First-principles data

Task: estimate the DFT (r2SCAN) result for Li3AlMo2O6(AsO4)2 (P-1).
Answer: E above hull 2 meV per atom, atomisation energy per atom 5.06 eV/atom and D_calc 4.16 g cm⁻³

Task: estimate the DFT (r2SCAN) result for Y2Rh6C (Fm-3m).
Answer: C11 282 GPa, C12 147 GPa and C44 102 GPa